the ε1-copper germanide (100) surface in No. 59 was studied in r²SCAN, where its electron work function equals 4.83 eV. Measurements on Cu3Ge (ε1 (orthorhombic), Pmmn) find a work function of 4.47 eV (film, epitaxial on c-plane sapphire, twinned, average over surface, KPFM).
Hf4GaN2 in Cmcm was studied in r²SCAN, where its compression modulus equals 193 GPa.
CsCl-type OsAl was studied in r²SCAN, where its compression modulus equals 256 GPa.
Al1 Ti2 Zr1 in No. 38 was studied in r²SCAN, where its ΔE_f equals -0.25 eV per atom.